First-principles data

| Compound | Space group | Case | Theory | Remark | Result |
|---|---|---|---|---|---|
| Zr5C3N2 | C2/m | Mo_Zr center (site 3 of 3), 1/15 substitution | r2SCAN+SOC | - | N(E) within ~0.4 eV of EF 0.243 states/eV per atom |
| CrZrCN | R3m | Hf_Zr center, 14.3% Hf-doped | r2SCAN meta-GGA | not the ground state | N(E) within ~0.4 eV of EF 0.279 states/eV per atom; degree of spin polarisation around EF 60.19 %; total spin magnetic moment of the cell 19.02 Bohr magnetons; maximum local spin moment 2.518 Bohr magnetons |
| HfZr2NbS8 | C2/m | - | r2SCAN meta-GGA | - | N(E) within ~0.4 eV of EF 0.319 states/eV per atom |
| Pt6AlIn | Fm-3m | - | r2SCAN meta-GGA | - | N(E) within ~0.4 eV of EF 0.615 states/eV per atom; polycrystalline shear modulus in the Voigt-Reuss-Hill approximation 84.47 GPa; Hill Young's modulus EH 226.1 GPa; C11 317.6 GPa; C12 190.4 GPa; C44 102.1 GPa |